crystal & symmetry & functional & result \\
\hline
Zr3TiV2C6 & P3m1 & PET-OMAD-S (machine-learned potential) & G_VRH 174.0 GPa; aggregate Young's modulus Y (VRH) 422.8 GPa; single-crystal elastic constant C11 477.6 GPa; single-crystal elastic constant C12 130.8 GPa; single-crystal elastic constant C13 142.8 GPa; single-crystal elastic constant C33 438.7 GPa \\
H2P2ZrO6 & P-3m1 & SevenNet-l3i5+D3(BJ) (machine-learned potential) & wavenumber of the lowest-lying optical phonon at the Brillouin zone centre (negative if imaginary) -54.28 cm^-1 \\
TlPF4 & C2 & SevenNet-l3i5 (machine-learned potential) & compression modulus 8 GPa \\
CaAuAgSiGe & C2221 & PET-MAD-S 1.6 (machine-learned potential) & average volume per atom 19.6 Å³ per atom \\
Sc2AlGaN4 & C2/m & DFT (r2SCAN) & static dielectric constant 35.6 \\
Zn3SeTe2 & Cc & Stillinger-Weber (force field) & average volume per atom 26.4 Å³ per atom \\
CuAlSeS & Cm & HSEsol & average volume per atom 19.8 Å³ per atom \\
Ti2WB6 & R-3m & DFT (r2SCAN) & heat of formation -0.83 eV atom⁻¹ \\